Simulation summary

## polar o-phase (Pca21) Hf0.5Zr0.5O2 (001) film with 6 layers of metal ions and vacuum on both sides, polar along c, Hf and Zr alternating plane by plane, 1×2 supercell, 2 OH⁻ added to the positive end and 2 H⁺ added to the negative end of the polarization, 1 Ca replacing Hf and 1 missing O per 53 Å² cell, dopants placed in the outermost cation layer at the positive end
PBEsol on r2SCAN+rVV10 geometries results
remark: not checked against measurements; includes a lasting rearrangement of the host
doping energy per Ca atom, rock-salt CaO source and m-HfO2 sink: -0.615 eV per Ca